DFT results

| formula | space group | method | photon energy hν at the 1 per micron onset of direct absorption [eV] | calculated excess of the optical onset over the energy gap [eV] | photon energy hν at the 10 per micron onset of direct absorption [eV] | 589 nm absorption coefficient due to k-conserving transitions [per μm] | ideal solar cell efficiency for a 0.5 μm thick absorber with direct absorption only [%] |
|---|---|---|---|---|---|---|---|
| SrRh2(SeO3)4 | P2/m | r2SCAN shifted to the HSE06 gap | 3.44 | 0.19 | 4.13 | 0.00 | 1.2 |